Simulation summary

Task: estimate the DFT (LDA) result for a phosphorus-on-nitrogen substitution in Zn2Mo3N (space group P4132) (1 in 4) (remark: doubtful: it includes the strain energy of another functional's geometry).
Answer: substitutional energy 2.32 eV